InGaAsBi (11-20) surface in R3m, No. 160, 8.8 Å thick layer
functional: DFT (PBE)
remark: doubtful: it includes the strain energy of another functional's geometry
surface energy: 0.36 J/m²

HfZrO4 in Pc, No. 7
functional: DFT (PBEsol)
volume: 11.1 Å³ per atom

GaNO4 (100) surface in I-4, No. 82, 6.8 Å thick layer
functional: SevenNet-0 (machine-learned potential)
surface energy: -0.57 J/m²

TiO in P-62m, No. 189, point defect Bi_Ti (6-fold site), substituted fraction x = 1/18
functional: DFT (PBE)
lattice constant a: 5.062 Å
lattice constant c: 2.969 Å
mean distance from the doped site to its 6 nearest neighbours: 2.382 Å
change in volume per atom: 4.825 %

TaNbO5 in P2/m, No. 10
functional: DFT (PBEsol)
lattice constant a: 5.669 Å
lattice constant b: 3.560 Å
lattice constant c: 12.04 Å
density: 4.838 g/cm³
mean distance to the nearest neighbour: 1.857 Å
β of the conventional cell: 90.06 °

HfZrN2 in P4/mmm
functional: DFT (PBEsol)
elastic Debye temperature: 576.0 K

normal spinel Mg2TiO4 in Fd-3m, Cl substituting for O, 12.5% Cl
functional: DFT (PBEsol)
lattice constant a: 8.617 Å
mean distance from the doped site to its nearest neighbour: 2.420 Å
change in volume per atom: 8.726 %

WMo2Si6 in C222, No. 21, point defect P_Si (next to 4 Mo, 5 Si and 1 W), substituted fraction x = 1/24
functional: DFT (r2SCAN)
lattice constant a: 4.586 Å
lattice constant b: 7.930 Å
lattice constant c: 6.594 Å
mean distance from the doped site to its 10 nearest neighbours: 2.615 Å
change in volume per atom: 0.086 %

RbBiO2 (001) surface in C2/c, No. 15, 12.6 Å thick layer
functional: hybrid DFT (HSE06)
calculated smallest direct gap: 3.103 eV

D022 NbNi3 (100) surface, 7.2 Å thick layer
functional: vdW-DF-C09
remark: doubtful: it includes the strain energy of another functional's geometry
surface energy: 3.25 J/m²

wurtzite InN (11-20) surface in P63mc, No. 186, 5.4 Å thick layer
functional: DFT (PBE)
surface energy: 1.30 J/m²

TaSnSe4 in P2/m
functional: DFT (LDA)
remark: without LO-TO splitting
top optical phonon: 220 cm⁻¹

Ba3N in P-31m, No. 162, neutral point defect V_N, 24-atom supercell
functional: AM05
density of states within about 0.4 eV of the Fermi level: 0.795 states/eV per atom

GeSi2N4 in P21/m, No. 11
functional: PET-MAD-S 1.6 (machine-learned potential)
energy of formation: -0.93 eV per atom

Pt2GeSi in Cm
functional: DFT (r2SCAN)
density of states within about 0.4 eV of the Fermi level: 0.234 states/eV per atom

LaSbTe in P4/nmm, No. 129, neutral point defect V_La, 24-atom supercell
functional: DFT (r2SCAN)
mean outward shift of the defect site's first shell of neighbours: 0.006 Å
largest shift of a host atom: 0.097 Å

TiMoN (100) surface in Imma, No. 74, 6.2 Å thick layer
functional: DFT (r2SCAN)
surface energy: 2.14 J/m²

Hf2Ta2WC5 in Imm2, No. 44
functional: DFT (PBE)
calculated band gap: 0.00 eV

Si2GeC in P3m1
functional: DFT (PBEsol)
calculated band gap: 0.00 eV

NiRu3 in Pm-3m
functional: PET-OMat-S (machine-learned potential)
transverse speed of sound in a polycrystal: 3.518 km/s
elastic Debye temperature: 494.5 K

GaAlN2 in Pmn21, No. 31
functional: DFT (PBE)
volume: 11.2 Å³ per atom

CdHgSTe (11-20) surface in R3m, No. 160, 4.5 Å thick layer
functional: HSE06+D3(BJ)-ATM
electron affinity: 3.71 eV

GeSi3 in R-3m, No. 166, neutral point defect V_Ge, 32-atom simulation cell, Ge-rich chemical potentials
functional: MACE-MPA-0 (machine-learned potential)
defect formation energy: 2.63 eV

Sb3GaSe3STe2 in Cm
functional: SevenNet-0 (machine-learned potential)
remark: doubtful: it includes the strain energy of another functional's geometry
energy of mixing from Sb3GaSe4Te2 and Sb3GaS4Te2 in the Cm structure: 4.771 meV/atom